Simulation summary

Formula & Case & Theory & Remark & Thermodynamic threshold (T = 0 K) [eV] \\
\hline
gas-phase dissociative ionization e⁻ + SH(NEt2) → SH + NEt2⁺ (rearranged) + 2 e⁻ & - & ωB97M-V//ωB97X-D3(BJ) & not checked against measurements & 7.60 \\
gas-phase dissociative electron attachment e⁻ + Ir(hfac)(CO)2 → Ir(CO)2 + hfac⁻ & hfac: hexafluoroacetylacetonato & ωB97M-V//ωB97X-D3(BJ) & not checked against measurements & 0.53 \\
electron-attachment-induced fragmentation of gaseous Sn(OAc) into OAc⁻ and a neutral tin atom & - & CCSD(T)//ωB97X-D3(BJ) & not checked against measurements; an atom's spin-orbit lowering may be too small & 0.84 \\
loss of H⁻ from HOCO on gas-phase electron attachment to leave neutral CO$_{2}$ & parent molecule: hydroxyformyl radical & ωB97M-V//ωB97X-D3(BJ) & not checked against measurements & -0.80 \\
the gas-phase dissociative electron attachment e⁻ + iBu → CH3CH(CH)CH3⁻ + H & parent molecule: isobutyl radical & B2GP-PLYP-D3(BJ)//ωB97X-D3(BJ) & not checked against measurements & 4.01 \\
loss of Cl⁻ from PtCl(CO)$_{2}$ on gas-phase electron attachment to leave neutral Pt(CO)$_{2}$ & - & ωB97M-V//ωB97X-D3(BJ) & not checked against measurements & -1.45 \\
the gas-phase dissociative ionization e⁻ + HfCl3(NH2) → HfCl3 + NH2⁺ + 2 e⁻ & - & ωB97M-V//ωB97X-D3(BJ) & not checked against measurements & 15.77 \\
the gas-phase dissociative ionization e⁻ + AlMe(SMe) → AlMe + SMe⁺ + 2 e⁻ & - & ωB97M-V//ωB97X-D3(BJ) & not checked against measurements & 11.37 \\
the gas-phase dissociative ionization e⁻ + VOCl3 → VOCl2⁺ + Cl + 2 e⁻ & - & PBE0-D3(BJ)//ωB97X-D3(BJ) & not checked against measurements & 13.16 \\
gas-phase dissociative ionization e⁻ + CHCl=CHCl → CHClCCl⁺ + H + 2 e⁻ & parent molecule: (Z)-1,2-dichloroethylene & CCSD(T)//ωB97X-D3(BJ) & - & 13.37 \\
the gas-phase dissociative electron attachment e⁻ + OF2 → OF⁻ + F & - & PBE0-D3(BJ)//ωB97X-D3(BJ) & not checked against measurements & -0.45 \\
the gas-phase dissociative electron attachment e⁻ + HfCl4(NH3) → HfCl3(NH3) + Cl⁻ & - & r2SCAN-D4//ωB97X-D3(BJ) & not checked against measurements & 1.61 \\
gas-phase dissociative ionization e⁻ + tBu-dad → (CH3)3CNCH⁺ + (CH3)3CNCH + 2 e⁻ & parent molecule: 1,4-di-tert-butyl-1,4-diazabutadiene & r2SCAN-D4//ωB97X-D3(BJ) & - & 9.67 \\
the gas-phase ion-pair formation e⁻ + AsFCl → AsF⁺ + Cl⁻ + e⁻ & - & PBE0-D3(BJ)//ωB97X-D3(BJ) & not checked against measurements & 9.23 \\
gas-phase dissociative ionization e⁻ + BMe3(NH3) → BMe2(NH3)⁺ + CH3 + 2 e⁻ & - & CCSD(T)//ωB97X-D3(BJ) & not checked against measurements & 8.74 \\
gas-phase dissociative electron attachment e⁻ + AlCl2(StBu) → AlCl(StBu)⁻ + Cl & - & r2SCAN-D4//ωB97X-D3(BJ) & not checked against measurements & 3.07 \\
H atom elimination from MoH$_{4}$ upon gas-phase electron capture to leave the MoH$_{3}$⁻ anion & - & CCSD(T)//ωB97X-D3(BJ) & not checked against measurements & 1.24 \\
electron-impact fragmentation of SnHBr gas into the cation SnBr⁺ and the atomic anion H⁻ & - & PBE0-D3(BJ)//ωB97X-D3(BJ) & not checked against measurements & 8.93 \\
gas-phase dissociative ionization e⁻ + AlCl(NMe2)2 → AlCl(NMe2) + NMe2⁺ + 2 e⁻ & - & B2GP-PLYP-D3(BJ)//ωB97X-D3(BJ) & not checked against measurements; a ground state's spin is unsure; the ion is taken intact, though it has a lower isomer & 12.70 \\
the gas-phase ion-pair formation e⁻ + ZnMe(NHMe) → Zn(NHMe)⁺ + CH3⁻ + e⁻ & - & B2GP-PLYP-D3(BJ)//ωB97X-D3(BJ) & not checked against measurements; a ground state's spin is unsure & 10.86 \\
loss of F⁻ from IrOF$_{2}$ on gas-phase electron attachment to leave neutral IrOF & - & PBE0-D3(BJ)//ωB97X-D3(BJ) & not checked against measurements & 0.13 \\
gas-phase dissociative electron attachment e⁻ + Ti(NMe2)(OH)2 → Ti(OH)2 + NMe2⁻ & - & PBE0-D3(BJ)//ωB97X-D3(BJ) & not checked against measurements & 3.03 \\
gas-phase dissociative electron attachment e⁻ + GaMe2(vinyl) → GaMe(vinyl)⁻ + CH3 & - & B2GP-PLYP-D3(BJ)//ωB97X-D3(BJ) & not checked against measurements & 2.12 \\
loss of F⁻ from CHF$_{3}$ on gas-phase electron attachment to leave neutral CHF$_{2}$ & - & CCSD(T)//ωB97X-D3(BJ) & not checked against measurements & 2.08 \\